First-principles data

- Nb$_2$LiNaO$_6$ [R3]: BLYP (remark: doubtful: it includes the strain energy of another functional's geometry) energy of mixing from LiNbO3 and NaNbO3 in the R-3 structure 8.885 meV/atom